Calculated properties

1. CH2NH(ads) → CHNH(ads) + H(ads) on tetragonal MoSi2(110) (Mo/Si termination): harmonic transition-state theory on rev-vdW-DF2 (remark: this method missed its lab check on barriers) lg(k_fwd/s⁻¹) at 200 °C 7.9, lg(k_fwd/s⁻¹) at 300 °C 8.9, lg(k_fwd/s⁻¹) at 400 °C 9.6, log10(k_rev/s⁻¹) at 300 °C, per site at unit coverages 6.9, log10 of the reactive sticking probability at 300 °C 0.0
2. α-cristobalite SiO2(101) slab with single (Q3) silanols at a coverage of 4.9 nm⁻², surface O atom (bonded to Si; accepting an H bond from N, accepting an H bond from O; level with the adsorbate-free surface's top heavy atom) beside reacted Zr(NMe2)4 (turned into C8H26N4Zr (with H2 from the slab, on O)), at a coverage of 0.61/nm²: r2SCAN on r2SCAN+rVV10 geometries (remark: other products may be lower) initial-state Bader charge of O (no core hole) -1.53 e, Bader charge of O with the core hole (hole charge included) -0.85 e
3. reaction Si2H6* + I* → SiH3SiH2* + HI* on Si-terminated NbSi2(10-12): optB88-vdW//rev-vdW-DF2 (remark: not checked against measurements) surface reaction energy ΔE, each adsorbate in its own cell 0.97 eV
4. SnS-type GeSe monolayer, at +2% biaxial strain, in a form with the polar displacement turned along the zigzag axis, on the polar form's lattice: GGA-PBEsol (remark: not checked against measurements) ΔE vs. the polar structure 36.97 meV per 4-atom cell
5. Y/Ta co-substituted Pca2₁ Hf0.5Zr0.5O2 (Y on 6.25% of cation sites, Ta on 6.25% of cation sites), (001) thin film under 0% epitaxial strain, equal biaxial, one Hf14Zr14Y2Ta2O64 SQS supercell, single-domain, Cartesian 1 along the longest lattice vector of the polar cell, 3 along +P with fluorite as the zero of polarization: LDA (remark: not checked against measurements) elastic tensor component C44 89 GPa, elastic tensor component C55 94 GPa, elastic tensor component C66 134 GPa
6. InGaZnO4 (amorphous, low density, 5.53 g/cm³), O atom (bonded to 3 In and 1 Ga; 3.44 Å from the defect) at an O vacancy (charge +2; the missing O was bonded to 3 In; nearest metals In at 2.3 Å, In at 2.4 Å, In at 3.0 Å, Ga at 3.5 Å and In at 3.6 Å): HSE06 on r2SCAN geometries (remark: such values missed their lab check; a learned potential made the glass; includes a lasting rearrangement of the glass) ¹⁷O quadrupolar coupling constant C_Q -3.05 MHz
7. elementary step AlBr* → Al* + Br* on the Al-terminated (110) surface of Al3Ti: rev-vdW-DF2 Al-Br separation at the saddle point for the dissociating bond 2.91 Å, magnitude of the TS imaginary frequency with the slab atoms held fixed 42 cm^-1, net charge on the adsorbate at the saddle point (Bader partitioning) -0.56 e, zero-point vibrational energy correction to the forward reaction barrier -0.02 eV
8. otherwise clean germanium(001)-2×1 with one boron atom bonded to the first atom as its dimer partner, reaction Cl* + H* → HCl(g) (recombinative desorption) at neighbouring atoms of two dimers in one row (Ge-Cl and Ge-H), cell cross-section 2.56 nm² parallel to the surface: RPBE//r2SCAN+rVV10 (remark: not checked against measurements) ΔE_rxn (separated products) 1.15 eV, energy change of reaction up to the adsorbed products 1.16 eV, desorption energy E_des (gaseous product) -0.01 eV
9. RuCp2 adsorbate on the bare Cu(100) surface, undissociated, 0.99 molecules/nm²: r2SCAN+rVV10 substrate deformation energy E_def,sub 0.01 eV, deformation energy of the adsorbate 0.01 eV, adsorbate-surface interaction energy relative to the deformed fragments -0.92 eV, change in nonlocal dispersion energy on adsorption -0.53 eV
10. α-Al2O3 (R-3c, rhombohedral), Ag_i: G0W0 from r2SCAN + r2SCAN relaxation energies (remark: a lower state may be missing; the guest may have taken a host atom's site; less sure for a partly filled d or f shell; the host's gap may be too narrow; not converged with the cell's size; not checked against measurements) (+2/+1) defect level above the top of the valence band 3.09 eV
11. sandwich of non-crystalline SiO2 between tungsten (110) slabs enriched in oxygen by 1.8 atoms per nm², mean line of the regular Si atoms 3 to 5.5 Å from the metal in the amorphous SiO2 in a stack: PBEsol ΔSCF on r2SCAN geometries (remark: one small model of the interface; the stack has a lower, rebuilt form; the oxide's binding energies are probably too high) binding energy of the silicon 2p core level from the Fermi energy, calibrated using one experimental line 103.13 eV
12. previously adsorbate-free (-111) face of monoclinic-phase ZrO2 in which 6.8 oxygen atoms per nm² have been exchanged for sulfur, simulation cell with a 1.33 nm² cross-section parallel to the surface: r2SCAN+rVV10 (remark: from a provisional projection) average Zr-O back-bond ICOHP before surface modification (bonds that stay intact, surface Zr that receives 2 added S) -4.13 eV, mean ICOHP of the intact Zr–O back bonds after modification, for surface Zr bonded to 2 added S -4.16 eV
13. asymmetric 27.8° grain boundary (2 -8 7)/(-10 4 1) (Σ13) in fluorite PtAl2: RPBE (remark: not checked against measurements; may depend on the cell's size) γGB 0.81 J m-2
14. aqueous-phase scission of the yttrium–oxygen bond in Y(OH)F(H2O)-OY(OH)2(H2O) (a molecular model for Y2O3) by the F⁻ ion, 3 added explicit waters, c(etchant) = 1 mol/L, via initial addition of the new group to the metal: PBE0-D3(BJ)/SMD//B3LYP-D4 (remark: this method missed its lab check; the change with temperature is unreliable; the metal has fewer neighbors than in many solids, so may react far more easily than its film; the metal may hold too few waters; ωB97M-V's barriers on metals are below measured ones; forms with a further bridge, which can be much lower, were left out) base-10 logarithm of the per-bond Eyring rate in s⁻¹ at 80 °C and an etchant concentration of 1 mol L⁻¹ 7.5
15. the Σ37 (750)[001] symmetric tilt grain boundary in bcc Nb: r²SCAN (remark: this method missed its lab check) γGB 0.802 J m-2, Vxs/A 0.15 Å
16. orthorhombic Hf0.5Zr0.5O2 slab between the (111) surfaces of two TiN electrodes, Ti atom (bonded to 6 N at 2.11 to 2.14 Å; 2.4 Å into the electrode from the electrode's outer plane that the polarization points towards) in a stack: PBEsol ΔSCF on r2SCAN geometries (remark: atoms' shifts narrowly missed their lab check; one small model of the interface; the stack's own moments are left out) binding energy of the titanium 2p3/2 core level from the Fermi energy, calibrated using one experimental line 455.59 eV, Ti 2p core-level shift relative to the mean binding energy inside the electrode 0.03 eV, initial-state shift ΔEB of the Ti 2p level relative to its mean in the interior of the electrode 0.03 eV, final-state contribution to the Ti 2p core-level shift relative to the mean line inside the electrode 0.00 eV
17. interstitial H inside the layer in free-standing monolayer 2H-WS2: r2SCAN+rVV10 (remark: the same atoms are lower as another defect; not checked against measurements) E^f[D^0] with H2(g) as the reservoir 1.95 eV
18. Ru-substituted PtSi(011) (Si-terminated, one Si → Ru, site depth 3.1 Å), shortest axis b, longest axis c: r2SCAN+rVV10 on rescaled rev-vdW-DF2 geometries (remark: the same calculation in rev-vdW-DF2 missed its lab check on pure metals) E_sub (Ru replacing Si, solid Ru and Si as references) 2.52 eV, energy change on moving the impurity to this site from an equivalent site 5.1 Å below the surface -0.13 eV
19. WC (P-6m2, hexagonal), WC-type crystal, [-12-10] shear loading on (10-10), cell otherwise free to relax: r²SCAN length of the most stretched W–C bond at 17.5% shear strain 2.270 Å, length of the most stretched W–C bond at 21% shear strain 2.285 Å, length of the most stretched W–C bond at 24.5% shear strain 2.300 Å, length of the most stretched W–C bond at 28% shear strain 2.312 Å, length of the most stretched W–C bond at 31.5% shear strain 2.323 Å
20. SiCl4 adsorbed on the Co/Si-terminated CoSi(100) surface: optB88-vdW//rev-vdW-DF2 (remark: the same calculation in rev-vdW-DF2 missed its lab check) chemisorption or physisorption energy (negative if bound) -0.71 eV, formation energy taking HCl(g), SiH4(g) and H2(g) as reference states -3.97 eV
21. ZrHfO4 (Pc, monoclinic), (Al_Hf–H_i) defect complex, polar orthorhombic phase, Hf and Zr in alternate (001) planes, charge -2, C1 symmetry, local vibrational mode: the 2nd highest of 3: r²SCAN H→D isotope shift of the defect's harmonic vibrational frequency -306.3 cm^-1, ν(H)/ν(D) (harmonic, H → D at the defect) 1.352
22. monoclinic Ga2O3 (β phase, C2/m) with a substitutional In density of 6.3×10²⁰/cm³ (1.67% of the Ga lattice sites), dopants: neutral and periodic, site neighbors: 6 O, lattice: undoped r2SCAN, SOC: off: TASK on r2SCAN geometries (remark: not checked against measurements) VBM shift upon doping, with host-core alignment -0.006 eV, remaining spectral weight at the top of the valence band 99 %, atom-projected weight of In at the valence band edge EV 0.2 %, doping-induced conduction band edge shift (aligned at the host cores) 0.003 eV, conduction-band-edge spectral weight after doping 100 %, projection of the CBM state onto In 1.2 %
23. gas-phase dissociative ionization e⁻ + Hguan → CH3CHNC(N(CH3)2)NHCH(CH3)2⁺ + CH3 + 2 e⁻, parent molecule: N,N'-diisopropyl-N'',N''-dimethylguanidine: PBE0-D3(BJ)//ωB97X-D3(BJ) thermochemical onset at 0 K 7.75 eV
24. isolated Ni atom on a single MoS2 layer: transition-state theory on PBEsol with r2SCAN+rVV10's prefactor (remark: the same calculation in r2SCAN+rVV10 missed its lab check on barriers) hopping rate per path in the easiest direction at 25 °C 0.0021 s⁻¹, hopping rate per path in the easiest direction at 100 °C 2.6 s⁻¹, hopping rate per path in the easiest direction at 250 °C 8900 s⁻¹, hopping rate per path in the easiest direction at 400 °C 800000 s⁻¹